2×1-reconstructed silicon (001) surface passivated with hydrogen, reaction Ga(CH3)3(g) + H* → Ga(CH3)2* + CH4(g) (exchange with a surface group; the two bonds swap partners) at a surface Si atom, lateral cell size 2.36 nm² / transition-state theory on HSE06-D3(BJ)//r2SCAN+rVV10 with a ωB97M-V cluster correction (remark: not checked against measurements) / log_10 r for barrier crossing from the gas phase (r in s⁻¹ per unoccupied site, p = 1 Torr, T = 400 °C) -6.1 / log_10 r for barrier crossing from the gas phase (r in s⁻¹ per unoccupied site, p = 1 Torr, T = 600 °C) -4.4 / log_10 r for barrier crossing from the gas phase (r in s⁻¹ per unoccupied site, p = 1 Torr, T = 800 °C) -3.3 / log_10 r for barrier crossing from the gas phase (r in s⁻¹ per unoccupied site, p = 1 Torr, T = 1000 °C) -2.5 / log10(k/s⁻¹) from the adsorbed state at 400 °C 1.8 / log10(k/s⁻¹) from the adsorbed state at 600 °C 4.1
α-cristobalite SiO2(101) with 4.9 F per nm², ligand transfer F* + NbCl5 → Cl* + NbFCl4, which hands Cl to a top Si atom (originally bonded to 3 O and 1 F), 1.63 nm² cell / transition-state theory on r2SCAN+rVV10 (remark: this method missed its lab check on barriers; a higher saddle may lie on the way) / log10 of the pseudo-first-order rate constant in s⁻¹ per free site, from the gas at 1 Torr and 150 °C -7.9 / log10 of the pseudo-first-order rate constant in s⁻¹ per free site, from the gas at 1 Torr and 250 °C -6.5 / log10 of the pseudo-first-order rate constant in s⁻¹ per free site, from the gas at 1 Torr and 350 °C -5.4 / log10(k/s⁻¹) from the adsorbed state at 150 °C -0.6 / log10(k/s⁻¹) from the adsorbed state at 250 °C 1.8 / log10(k/s⁻¹) from the adsorbed state at 350 °C 3.4